Formula & System & Functional & Remark & ECoN in cation layer 1 (numbered from the side with the higher vacuum level) & ECoN in cation layer 2 (numbered from the side with the higher vacuum level) & ECoN in cation layer 3 (numbered from the side with the higher vacuum level) & ECoN in cation layer 4 (numbered from the side with the higher vacuum level) & ECoN in cation layer 5 (numbered from the side with the higher vacuum level) & ECoN in cation layer 6 (numbered from the side with the higher vacuum level) \\
\hline
free-standing (100) slab of tetragonal (P42/nmc) ZrO$_{2}$ with 8 cation layers & indexing cell 3.6 Å × 3.6 Å × 5.2 Å, O-to-NH substitution density of 3 per 37 Å² per side & r²SCAN+rVV10 & not checked against measurements; it may have no barrier to the lower form; sensitive to the arrangement of H; only metastable & 5.6 & 6.3 & 7.0 & 7.0 & 6.8 & 7.2 \\